crystal & space group & method & E − E(P3121 ordering) [meV per atom] \\
\hline
BPO$_{4}$ & C2, monoclinic & DFT-PBEsol & 230.8 \\